Task: estimate the HISS result for the point defect Ir_Zn in ZnO (zinc oxide) (net spin 2 μB at charge +1 and 3 μB at charge 0) (remark: this method missed its lab check).
Answer: (1+/0) donor level above the valence band 2.75 eV and (1+/0) donor level below the conduction band 0.71 eV